crystal; symmetry; case; theory; remark; result; expt.
InAlAsSb; P3m1, #156; V_{In}[0], 36-atom host supercell, chemical potentials taken from the elemental phases; SCAN; doubtful: it includes the strain energy of another functional's geometry; defect formation energy 3.5 eV; -
(010) Zr2Ti2VN5 surface; Immm, #71; 8.8-Å-thick slab; PBE; not the ground state; calculated band gap 0.0 eV; -
BiSbSeTe2; R3m, #160; 2D form, 1 monolayer; RPBE+D3; doubtful; ionization energy 5.6 eV; -
Sb2SeTe2; -; V_{Se}[0] in a sheet, 35-atom host supercell; PBE; doubtful; electron affinity 4.4 eV; -
CuInSTe; I212121; Sn substituting for In, 25% Sn; PBE; -; "lattice constant a 5.949 Å; lattice constant b 6.009 Å; lattice constant c 11.95 Å; mean distance from the doped site to its 4 nearest neighbours 2.807 Å; change in volume per atom 1.461 %"; -
HfSSe; Cm, #8; -; PBE+D3(BJ); -; "calculated widest gap near the Fermi level 0.523 eV; calculated gap between filled and empty levels 0.523 eV"; -
(10-10) NiAs-type CrSb surface; P63/mmc, #194; 10.4-Å-thick slab; LDA; -; work function 5.0 eV; -
(100) Th2Ga surface; I4/mcm, #140; 11.2-Å-thick slab; r2SCAN+D4; -; work function 2.8 eV; -
GaAlSb2; P-4m2, #115; Se_{Sb}, substituted fraction x = 1/16; PET-OMat-S (machine-learned potential); -; substitution energy -0.5 eV; -
AlIn3Ga4Sb8; Cm; -; MACE-MPA-0 (machine-learned potential); -; "shear modulus (Hill average) 22.56 GPa; Young's modulus (Hill average) 58.07 GPa; highest zone-centre vibration of the computed cell 288.8 cm⁻¹; energy of mixing from InGaSb2 and AlGaSb2 in the Cm structure 4.481 meV/atom"; -
Ti2NbAl3; P-3m1, #164; -; PET-MAD-S 1.6 (machine-learned potential); -; energy of formation -0.3 eV/atom; -
WMoS2Se2; Cm; sheet, 1 layer; PBE+D3(BJ); -; cleavage energy 0.5 J/m2; -
LiCd5Ag6Sn4; Fmm2, #42; -; PET-MAD-S 1.6 (machine-learned potential); doubtful: it relaxed to a cell whose proportions differ from the given one's by over 8%; volume 20 Å³/atom; -
(001) B20 PtAl surface; -; 9.8-Å-thick slab; LDA; doubtful: it includes the strain energy of another functional's geometry; surface energy 1.7 J/m2; -
(110) Fe2PtNi3 surface; P4/mmm, #123; 3.6-Å-thick slab; PBEsol; -; "mean distance to the nearest neighbour 2.402 Å; distance between the film's outermost nuclei 1.934 Å; shortest distance between two atoms 2.370 Å"; -
Ta5Si3; Fmmm; neutral Si vacancy (10-fold site), 32-atom cell; PBEsol; -; density of states within about 0.4 eV of the Fermi level 0.364 states/eV per atom; -
D022 ZrAl3; I4/mmm; Cd substituting for Al (site 2 of 2), 1 in 27; PBE; -; "lattice constant a 3.971 Å; lattice constant c 9.058 Å; mean distance from the doped site to its 12 nearest neighbours 2.970 Å; change in volume per atom 0.940 %"; -
alpha-cristobalite SiO2; -; Ga_{Si}, substituted fraction x = 1/8; PBE; -; "net spin moment of the cell 1 μB; largest spin moment on one atom 0.110 μB"; -
PbS; -; slab model of the (110) surface, ≈8 Å thick, Pb → Sn substitution at the outermost Pb sites; rev-vdW-DF2; -; "mean distance to the nearest neighbour 2.720 Å; height between the outermost atoms 6.308 Å; distance from a replaced site to the nearest atom of the rest of the film 2.695 Å"; -
ZrTiN2; P4/mmm, #123; V_{N}[0] (next to 4 Ti and 2 Zr), referenced to the elemental phases, 32 atoms per supercell, biaxial ε∥ = +1.5% in (001); PBEsol; -; defect formation energy 2.7 eV; -
(110) B2 PdCu surface; Pm-3m, #221; 18.8-Å-thick slab; PBE; -; work function 5.0 eV; -
GeSi2N4; P21/m, #11; -; HSE06@PBE; -; "calculated widest gap near the Fermi level 5.250 eV; calculated gap between filled and empty levels 5.250 eV"; -
(101) Ir2ZnB2 surface; I4/mmm, #139; 8.7-Å-thick slab; vdW-DF; -; work function 4.1 eV; -
LaB12; Fm-3m, #225; -; PBE; -; volume 9 Å³/atom; -
WS2; -; 2D form; LDA; -; electron affinity 4.0 eV; -
(0001) hcp Ru surface; -; 8.5-Å-thick slab; PET-MAD-S 1.6 (machine-learned potential); -; surface energy 2.7 J/m2; -
KScO2; R-3m; -; LDA; -; calculated band gap 3.6 eV; -
Cd3Zn3S5Se; P3m1; neutral Zn vacancy (site 1 of 3), 36-atom cell; LDA; doubtful; "net spin moment of the cell 0.184 μB; largest spin moment on one atom 0.051 μB"; -
(11-20) ZrWN2 surface; P-6m2, #187; 3.6-Å-thick slab; r2SCAN; doubtful: it includes the strain energy of another functional's geometry; surface energy 1.4 J/m2; -
GaSe; -; Ga_{Se}[0] in a sheet, 32-atom supercell, Se-rich conditions; PBEsol; -; defect formation energy 4.1 eV; -
HfTiO4; Pmc21, #26; N_{O} (next to 2 Ti), 6.25% N doping; PBE0; doubtful; calculated widest gap near the Fermi level 3.227 eV; HfTiO4 (orthorhombic, Pbcn): optical gap 3.42 eV (film, annealed, indirect allowed transition, XPS Hf:Ti 0.38:0.62, optical absorption)
HfO2; P42/nmc; (100) surface, 14.4 Å film; r2SCAN+D3(BJ)-ATM; -; electron affinity 1.6 eV; HfO2 (phase not stated): electron affinity 2.5 eV